Simulation summary

1. Ru₂PtSn₆ in P3̄m1, #164: r2SCAN meta-GGA heat of formation -0.20 eV atom⁻¹
2. TiAu12 in Im-3, (100) surface: r2SCAN meta-GGA vacuum work function 5.05 eV